| Crystal | Symmetry | Method | Total magnetic moment per atom [μB per atom] |
|---|---|---|---|
| orthorhombic Pt₂Sc₅ | Ibam, orthorhombic | r2SCAN | 0.0 |
| tetragonal KRbTe | P4/nmm, tetragonal | HSE06+D3 | 0.0 |
| tetragonal PbHgTi₁₀Sb₄ | I422, tetragonal | r2SCAN | 0.0 |
| tetragonal HgAg₂GeSe₄ | I4̄2m, tetragonal | r²SCANh | 0.0 |
| hexagonal Ni₂Gd₂Cl | P6₃/mmc, hexagonal | r²SCAN+rVV10 | 0.0 |
| ZrMnSi | Pnma | r²SCAN+rVV10 | 0.0 |
| rhombohedral SnAu₂Ag₃ | R32, rhombohedral | r2SCAN | 0.0 |
| Sr3Ni4In4 | I-43m | r2SCAN | 0.0 |